1. Au6GaGe (space group No. 2): DFT-r2SCAN colour CIELAB (L*) 85, colour CIELAB (a*) 0.00, colour CIELAB (b*) 2, colour CIELAB (C*) 2
2. BaRh4As12 (space group No. 204): DFT-r2SCAN colour CIELAB (L*) 75, colour CIELAB (a*) -4, colour CIELAB (b*) -3, colour CIELAB (C*) 5
3. LaPd2In3 (space group No. 191): DFT-r2SCAN colour CIELAB (L*) 74, colour CIELAB (a*) 11, colour CIELAB (b*) 5, colour CIELAB (C*) 12
4. Zr4GaC2Sb (space group No. 187): DFT-r2SCAN colour CIELAB (L*) 75, colour CIELAB (a*) 3, colour CIELAB (b*) 6, colour CIELAB (C*) 7
5. Ni3RhPt4 (space group I4/mmm): DFT-r2SCAN colour CIELAB (L*) 88, colour CIELAB (a*) 1, colour CIELAB (b*) 3, colour CIELAB (C*) 3
6. La3RhZn (space group No. 12): DFT-r2SCAN colour CIELAB (L*) 81, colour CIELAB (a*) -1, colour CIELAB (b*) 6, colour CIELAB (C*) 6
7. MgRu2B2 (space group No. 127): DFT-r2SCAN colour CIELAB (L*) 77, colour CIELAB (a*) -2, colour CIELAB (b*) 12, colour CIELAB (C*) 12
8. Sc2Rh3Si5 (space group No. 72): DFT-r2SCAN colour CIELAB (L*) 72, colour CIELAB (a*) 2, colour CIELAB (b*) -2, colour CIELAB (C*) 2
9. Sc8P3Te4S (space group No. 166): DFT-r2SCAN colour CIELAB (L*) 63, colour CIELAB (a*) 4, colour CIELAB (b*) 4, colour CIELAB (C*) 6
10. La4PdIn12 (space group No. 229): DFT-r2SCAN colour CIELAB (L*) 86, colour CIELAB (a*) 0.00, colour CIELAB (b*) 5, colour CIELAB (C*) 5
11. Sr2In3Sn2 (space group C2/m): DFT-r2SCAN colour CIELAB (L*) 82, colour CIELAB (a*) 0.00, colour CIELAB (b*) -2, colour CIELAB (C*) 2
12. YPt2O4 (space group No. 88): DFT-r2SCAN colour CIELAB (L*) 43, colour CIELAB (a*) 18, colour CIELAB (b*) -4, colour CIELAB (C*) 19
13. Zr4GaSi (space group No. 124): DFT-r2SCAN colour CIELAB (L*) 76, colour CIELAB (a*) 0.00, colour CIELAB (b*) 1, colour CIELAB (C*) 1
14. ScZrNi (space group No. 62): DFT-r2SCAN colour CIELAB (L*) 74, colour CIELAB (a*) 1, colour CIELAB (b*) 0.00, colour CIELAB (C*) 1
15. SmCuPb (space group No. 186): DFT-r2SCAN colour CIELAB (L*) 79, colour CIELAB (a*) 0.00, colour CIELAB (b*) 8, colour CIELAB (C*) 8
16. ZrNiCu (space group No. 107): DFT-r2SCAN colour CIELAB (L*) 76, colour CIELAB (a*) 0.00, colour CIELAB (b*) 3, colour CIELAB (C*) 3
17. HfZrO (space group No. 14): DFT-r2SCAN colour CIELAB (L*) 72, colour CIELAB (a*) 2, colour CIELAB (b*) 3, colour CIELAB (C*) 3
18. Ba2Ag5Zn3 (space group No. 115): DFT-r2SCAN colour CIELAB (L*) 88, colour CIELAB (a*) -3, colour CIELAB (b*) 5, colour CIELAB (C*) 6
19. CoBe12 (space group No. 139): DFT-r2SCAN colour CIELAB (L*) 74, colour CIELAB (a*) 2, colour CIELAB (b*) -3, colour CIELAB (C*) 3
20. MgMn2Ga2 (space group No. 127): DFT-r2SCAN colour CIELAB (L*) 82, colour CIELAB (a*) 1, colour CIELAB (b*) 8, colour CIELAB (C*) 8
21. Nb14MoGa (space group No. 123): DFT-r2SCAN colour CIELAB (L*) 82, colour CIELAB (a*) 4, colour CIELAB (b*) 4, colour CIELAB (C*) 6
22. Y5PdAu4 (space group P4/mmm): DFT-r2SCAN colour CIELAB (L*) 67, colour CIELAB (a*) 16, colour CIELAB (b*) 9, colour CIELAB (C*) 18
23. TiNbMn (space group Imma): DFT-r2SCAN colour CIELAB (L*) 82, colour CIELAB (a*) 0.00, colour CIELAB (b*) 6, colour CIELAB (C*) 6
24. YFe6Si6 (space group P6/mmm): DFT-r2SCAN colour CIELAB (L*) 76, colour CIELAB (a*) -2, colour CIELAB (b*) 5, colour CIELAB (C*) 6
25. Au4InBiSb2 (space group No. 139): DFT-r2SCAN colour CIELAB (L*) 92, colour CIELAB (a*) 0.00, colour CIELAB (b*) -2, colour CIELAB (C*) 2
26. Co2NiAl3 (space group No. 123): DFT-r2SCAN colour CIELAB (L*) 72, colour CIELAB (a*) 1, colour CIELAB (b*) 5, colour CIELAB (C*) 5
27. BaGa2Ge2 (space group No. 63): DFT-r2SCAN colour CIELAB (L*) 79, colour CIELAB (a*) 2, colour CIELAB (b*) -2, colour CIELAB (C*) 3
28. Sr4Ag2Zn (space group No. 166): DFT-r2SCAN colour CIELAB (L*) 79, colour CIELAB (a*) 11, colour CIELAB (b*) 16, colour CIELAB (C*) 19
29. HfNiCuAl (space group No. 216): DFT-r2SCAN colour CIELAB (L*) 70, colour CIELAB (a*) 3, colour CIELAB (b*) 6, colour CIELAB (C*) 7
30. MgZn2Ga3 (space group No. 65): DFT-r2SCAN colour CIELAB (L*) 94, colour CIELAB (a*) 0.00, colour CIELAB (b*) -1, colour CIELAB (C*) 1
31. Ba2Zn15Ga2 (space group No. 166): DFT-r2SCAN colour CIELAB (L*) 88, colour CIELAB (a*) 1, colour CIELAB (b*) -2, colour CIELAB (C*) 2
32. Ti2WP2 (space group P4/mbm): DFT-r2SCAN colour CIELAB (L*) 79, colour CIELAB (a*) 2, colour CIELAB (b*) 9, colour CIELAB (C*) 9